Simulation summary

We ran DFT (r2SCAN) on Ni at the Σ13 (431)[-111] symmetric tilt grain boundary in bcc Mo (substituting for Mo 2.9 Å from the boundary plane, one solute atom per 1.01 nm²) (remark: this method missed its lab check) and found that its E_seg relative to a substitutional site in bulk Mo (negative if bound) is -0.19 eV.